Computed values

## Sn2AgHf (Pmma)
DFT-r2SCAN results
formation energy: -0.15 eV/atom

## VNb2TeSe8 (P21/m)
r²SCAN+D4 results
formation energy: -0.69 eV/atom

## AcRuO3 (Pm-3m)
DFT-r2SCAN results
formation energy: -2.30 eV/atom

## TaGa2O3 (P2)
DFT-r2SCAN results
formation energy: -2.04 eV/atom